First-principles data

SevenNet-0 (machine-learned potential) gives PdPt2Bi2 in R-3m (-2% biaxial strain in the (0001) plane) a lowest q = 0 optical phonon frequency ν_opt (minus sign if imaginary) of 71.17 cm⁻¹.